compound & symmetry & functional & remark & mixing energy relative to TiMoN and TiNbN in the P4/nmm structure [meV/atom] \\
\hline
Ti$_4$NbMo$_3$N$_4$ & I4mm & AM05 & doubtful: it includes the strain energy of another functional's geometry & 29.99 \\